Simulation summary

Crystal & Symmetry & Case & Method & Result \\
\hline
ScInTe$_{3}$ & #36 & -1.5% strain applied along the [100] axis & LDA & calculated direct band gap 0.497 eV \\
C$_{5}$H$_{7}$Cl$_{2}$N$_{5}$ & #62 & - & TASK & electron effective mass m* 2.64 m₀ \\
NaF5 & I41/amd & - & r2SCAN & unit-cell edge length a 5.511 Å; lattice parameter c 10.19 Å; density ρ 2.531 g/cm³; mean NN distance 1.793 Å; shortest Na nearest-neighbour distance 2.334 Å; longest Na bond length in the first coordination shell 2.334 Å \\
YbH4As2 & I41/amd & - & PBEsol & volume per atom 16.7 Å³ per atom \\